Computed values

compound & symmetry & system & method & remark & result \\
\hline
RuSi & Pm$\bar{3}$m & Ir in solid solution, element-rich limits at μ$_{i}$ = μ$_{i}$(pure element) or where a vacancy formation energy reaches zero, other compounds neglected & optB86b-vdW on r2SCAN geometries & the same calculation in r2SCAN missed its lab check; this route is in doubt & equilibrium E$_{a}$ for Ru-vacancy-assisted diffusion from the ground-state site, Ru-rich 4.96 eV; equilibrium activation energy for diffusion by the Si vacancy mechanism, relative to its most stable site (Ru-rich limit) 3.86 eV; equilibrium activation energy for diffusion by the Ru vacancy mechanism, relative to its most stable site (Si-rich limit) 4.36 eV; equilibrium E$_{a}$ for Si-vacancy-assisted diffusion from the ground-state site, Si-rich 5.66 eV \\
TiRu & Pm$\bar{3}$m & Be in solid solution, element-rich limits at μ$_{i}$ = μ$_{i}$(pure element) or where a vacancy formation energy reaches zero, other compounds neglected & r2SCAN & this method missed its lab check; this route is in doubt & equilibrium E$_{a}$ for Ru-vacancy-assisted diffusion from the ground-state site, Ru-rich 9.25 eV; equilibrium activation energy for diffusion by the Ru vacancy mechanism, relative to its most stable site (Ti-rich limit) 5.34 eV \\